When a lone Mg adatom on the CH₃-terminated Si(111) surface, one CH₃ per top-layer Si atom is calculated with r2SCAN+rVV10 (remark: this method missed its lab check on metal adatoms), the adsorption energy from the free atom, in one structure with a surface group's bond to H opened is 0.023 eV.